We ran r2SCAN+rVV10 on the band of the Si-O stretch of O bonded to Hf and Si (the higher in wavenumber of 2 such; one mode per cell) at the reacting site before the step O-H* + (O)2Hf(C5H5)(NMe2)* → (O)3Hf(C5H5)* + HNMe2 (earlier: HfCp(NMe2)3 binds at O-H and loses NMe2 as HNMe2, then the grafted group loses NMe2 as HNMe2 to another O-H) on amorphous SiO$_{2}$ with 4.1 OH/nm² (cell area 1.5 nm²) (remark: such values missed their lab check in r2SCAN+rVV10; one small patch, and a learned potential made the glass) and found that its harmonic frequency ω is 1032 cm⁻¹.